Simulation summary

orthorhombic lanthanum scandium selenide (LaScSe₃) (space group Pnma) by DFT (r2SCAN) => formation energy -2.2 eV per atom
rhombohedral Sr-Au-Sn compound Sr₂Au₃Sn (space group R3̄m) by rev-vdW-DF2 => formation energy -0.6 eV per atom
cubic TiS₂ by MS0 => formation energy -1.4 eV per atom; vs measured: TiS2 (hexagonal, P-3m1): formation enthalpy = -407.1 kJ/mol (298 K)
orthorhombic SnSeS (space group I2₁2₁2₁) by r2SCAN+rVV10 (remark: doubtful: it relaxed to a cell whose proportions differ from the given one's by over 8%) => formation energy -0.4 eV per atom
tetragonal Sc-Hf-Zr-In compound Sc₄HfZrIn₂ (space group I4/mmm) by DFT (r2SCAN) => formation energy -0.3 eV per atom
tetragonal Rh-Ni-Al compound RhNi₂Al₃ (space group P4/mmm) by hybrid DFT (HSE06) (remark: doubtful: it includes the strain energy of another functional's geometry) => formation energy -0.9 eV per atom
orthorhombic tantalum oxide (Ta₂O₅) (space group Cmmm), initial space group Cmmm by SevenNet-0+D3(BJ) (machine-learned potential) => formation energy -2.9 eV per atom; vs measured: Ta2O5 (phase not stated): formation enthalpy = -2090 kJ/mol (298 K)
rhombohedral lanthanum silver carbide (La₂AgC) (space group R3̄m) by MACE-MPA-0 (machine-learned potential) => formation energy -0.1 eV per atom
hexagonal Cd₂SSe (space group P6₃mc) by DFT-PBEsol => formation energy -0.6 eV per atom
In6Sb2SeS3 (space group Amm2) by PET-OMAD-S (machine-learned potential) => formation energy -0.3 eV per atom
monoclinic CsRbH₂S₂ (space group Pm) by RPA@r2SCAN => formation energy -1.0 eV per atom
cubic La₆Al₂CO (space group Fm3̄m) by TPSS (remark: doubtful: it includes the strain energy of another functional's geometry) => formation energy -0.8 eV per atom